Calculations on Ca5Ge3O11 in P-1, #2 with r2SCAN yield a mean Bader basin volume (Ca) of 12.1 Å³, a mean Bader basin volume (Ge) of 8.1 Å³ and a mean Bader basin volume (O) of 15.9 Å³.

With r²SCAN+rVV10, we obtain for PdPb2CsBr8 in P-1, #2 a volume of 31.9 Å³/atom.

Calculations on C13H9Cl2N5O2S in P-1, #2 with r²SCAN+rVV10 yield a computed band gap of 3.69 eV.

Calculations on Pt2Ni3Y in P6/mmm, #191 with r2SCAN yield a net magnetic moment of 0.32 μB/atom.

Calculations on Ca2RuGa3 in P63/mmc with r2SCAN yield an interband ε2 (0.5 eV) of 68, an interband ε2 (0.75 eV) of 47, an interband ε2 (1 eV) of 21, an interband ε2 (1.25 eV) of 15, an interband ε2 (1.5 eV) of 14 and an interband ε2 (2 eV) of 21.

Calculations on MoV2Se6 in C2/m, #12 with r²SCAN+rVV10 yield an electrons per atom (filled shells, V 3d) of 3.8, a band centre from the Fermi level (filled shells, V 3d) of -2.37 eV, an electrons per atom (filled shells, Mo 4d) of 5.3, a band centre from the Fermi level (filled shells, Mo 4d) of -2.95 eV, an electrons per atom (filled shells, Se 4p) of 4.3 and a band centre from the Fermi level (filled shells, Se 4p) of -3.31 eV.

Calculations on IrRuSnO6 in P42nm, #102 with r2SCAN yield a formation energy of -1.28 eV/atom.

Calculations on ZnPd4Zr5 in P4/mmm, #123 with r2SCAN yield a width of hyperbolic range of 0.00 eV and a mean interband ε2 from 800 to 2500 nm of 39.